Simulation summary

Within r²SCAN+U+rVV10 shifted to the HSE06 gap, BrCl6Cs2Mo in #2 is found to have a refractive index at 589 nm (at 31° from b) of 2.06, a refractive index at 589 nm (at 27° from a) of 2.14 and a refractive index at 589 nm (at 43° from c) of 2.23.

Within r2SCAN, NdRuSn3 in #223 is found to have a volume of 23.2 Å³ per atom.

Mn3SiTa2 in #194 was studied in r2SCAN, where its nearest neighbours (Mn–Mn) equals 2.39 Å, its nearest neighbours (Mn–Si) equals 2.43 Å and its nearest neighbours (Ta–Mn) equals 2.81 Å.

C2SSbTi4 in #187 was studied in r2SCAN, where its absorption of a small sphere in water (400 to 700 nm) equals 18 μm²/μm³ and its absorption of a small sphere in water (700 to 1350 nm) equals 5.1 μm²/μm³.

Within r2SCAN, NiRhRuTi in #47 is found to have a permittivity at 633 nm (ε1) of 5.0 and a permittivity at 633 nm (ε2) of 44.

MnSTe in #10 was studied in r²SCAN+rVV10, where its mean Bader basin volume (Mn) equals 10.7 Å³, its mean Bader basin volume (Te) equals 31.8 Å³ and its mean Bader basin volume (S) equals 23.7 Å³.

Ba2O6PbPu in #225 was studied in r²SCAN+U, where its energy above hull equals 7 meV/atom and its density equals 8.27 g/cm³.

Ba2O2RuSe2 in #12 was studied in r2SCAN, where its mean Bader charge (Ba) equals 1.51 e, its mean Bader charge (Ru) equals 1.20 e, its mean Bader charge (O) equals -1.20 e and its mean Bader charge (Se) equals -0.91 e.

As2MgPd2Y in #194 was studied in r2SCAN, where its absorption of a small sphere in water (400 to 700 nm) equals 14 μm²/μm³ and its absorption of a small sphere in water (700 to 1350 nm) equals 10 μm²/μm³.

MgPt2Sr2 in #71 was studied in r2SCAN, where its elastic constant (C11) equals 111 GPa, its elastic constant (C12) equals 54.3 GPa, its elastic constant (C13) equals 44.1 GPa, its elastic constant (C22) equals 110 GPa, its elastic constant (C23) equals 34.1 GPa and its elastic constant (C33) equals 94.2 GPa.

Within r²SCAN+rVV10, AgBi2InSe5 in Cmc21 is found to have a volume of 27.2 Å³ per atom.

Within r2SCAN, IrNiSr2Zn6 in #166 is found to have a field gradient Vzz (Sr) of 1.48 ×10²¹ V/m², a field gradient's asymmetry (Sr) of 0.05, a quadrupole coupling size (Sr) of 10.9 MHz, a highest NQR line (Sr) of 1.82 MHz, a field gradient Vzz (Ni) of -0.43 ×10²¹ V/m² and a field gradient's asymmetry (Ni) of 0.06.

Within r²SCAN+rVV10, AuCu2GeTe4 in #121 is found to have a formation energy of -0.08 eV per atom.

RuPd3Pt4 in I4/mmm was studied in r2SCAN, where its nearest neighbours (Pd–Pt) equals 2.74 Å, its nearest neighbours (Ru–Pt) equals 2.74 Å and its nearest neighbours (Pd–Pd) equals 2.76 Å.

double perovskite CaO6Sr2U was studied in r²SCAN shifted to the HSE06 gap with spin–orbit coupling, where its onset of direct absorption at 1 per μm equals 4.01 eV, its calculated onset above band gap equals 0.17 eV, its onset of direct absorption at 10 per μm equals 5.52 eV, its direct absorption at 589 nm equals 0.00 per μm and its efficiency of an ideal solar cell 0.5 μm thick by direct absorption equals 0.0 %.

Within r²SCAN+rVV10, C8H14CuO12 in P21 is found to have a distance to the next valence band of its spin of 0.00 eV and a distance to the valence top of the other spin of 0.30 eV.

Cu2S in #44 was studied in r2SCAN, where its permittivity at 633 nm (ε1) equals 12 and its permittivity at 633 nm (ε2) equals 2.2.

Within r2SCAN, B2Mg2Pd5Zn in #127 is found to have a colour CIELAB (L*) of 79, a colour CIELAB (a*) of 4, a colour CIELAB (b*) of 4 and a colour CIELAB (C*) of 6.

Within r2SCAN, InPd7 in #139 is found to have a bulk modulus of 173 GPa.

Within r2SCAN, Al2GaSc3 in #123 is found to have an interband ε2 (3 eV) of 16 and an interband ε2 (5 eV) of 6.4.

Within r²SCAN+U, Cr7O12Ti in #1 is found to have a mean Bader basin volume (Cr) of 7.7 Å³, a mean Bader basin volume (Ti) of 7.9 Å³ and a mean Bader basin volume (O) of 11.3 Å³.

O20PaTh9 in #2 was studied in r2SCAN, where its other spins edge below the valence band top equals 3.88 eV and its other spins edge above the conduction band bottom equals 0.19 eV.

Within r2SCAN, Au4Cu2Pd5 in #12 is found to have a volume of 15.3 Å³ per atom.

Within r2SCAN, CaHf4S8 in R-3m is found to have a mean Bader basin volume (Ca) of 13.5 Å³, a mean Bader basin volume (Hf) of 12.5 Å³ and a mean Bader basin volume (S) of 29.4 Å³.